Calculated properties

According to DFT-PBEsol, β-SrSi2 (space group I41/amd, #141) has an average DOS within approximately ±0.2 eV of the Fermi level of 0.310 states/eV per atom.
According to PBE+D3(BJ), AuAlO2 (space group P4/mmm, #123) has an average DOS within approximately ±0.2 eV of the Fermi level of 0.306 states/eV per atom and a mean Fermi velocity ⟨vF⟩ of 2.171 10⁵ m/s.